Calculated properties

- AlV3O6F2 (space group No. 12): HSE06 hybrid DFT free path beyond which half of the heat is carried at 300 K by the Boltzmann equation in HSE06 63.1 nm, share of the heat-carrying phonons' scattering that is by four-phonon collisions at 300 K by the Boltzmann equation in HSE06 3.3 %
- Ba2CuO3 (space group No. 71): HSE06 hybrid DFT free path beyond which half of the heat is carried at 300 K by the Boltzmann equation in HSE06 22.6 nm, share of the heat-carrying phonons' scattering that is by four-phonon collisions at 300 K by the Boltzmann equation in HSE06 5.7 %
- MgSnVO3F3 (space group No. 14): HSE06 hybrid DFT free path beyond which half of the heat is carried at 300 K by the Boltzmann equation in HSE06 32.7 nm, share of the heat-carrying phonons' scattering that is by four-phonon collisions at 300 K by the Boltzmann equation in HSE06 4.0 %
- LiPtAsO5 (space group P-1): HSE06 hybrid DFT free path beyond which half of the heat is carried at 300 K by the Boltzmann equation in HSE06 82.1 nm, share of the heat-carrying phonons' scattering that is by four-phonon collisions at 300 K by the Boltzmann equation in HSE06 3.5 %
- CuMgO2 (space group No. 67): HSE06 hybrid DFT free path beyond which half of the heat is carried at 300 K by the Boltzmann equation in HSE06 48.0 nm, share of the heat-carrying phonons' scattering that is by four-phonon collisions at 300 K by the Boltzmann equation in HSE06 8.5 %
- CaVO(AsO4) (space group No. 4): HSE06 hybrid DFT free path beyond which half of the heat is carried at 300 K by the Boltzmann equation in HSE06 7.8 nm, share of the heat-carrying phonons' scattering that is by four-phonon collisions at 300 K by the Boltzmann equation in HSE06 14.7 %
- Co4Cr2O9 (space group No. 150): HSE06 hybrid DFT free path beyond which half of the heat is carried at 300 K by the Boltzmann equation in HSE06 148.7 nm, share of the heat-carrying phonons' scattering that is by four-phonon collisions at 300 K by the Boltzmann equation in HSE06 1.1 %
- SrRu2O6 (space group No. 162): HSE06 hybrid DFT free path beyond which half of the heat is carried at 300 K by the Boltzmann equation in HSE06 25.5 nm, share of the heat-carrying phonons' scattering that is by four-phonon collisions at 300 K by the Boltzmann equation in HSE06 6.6 %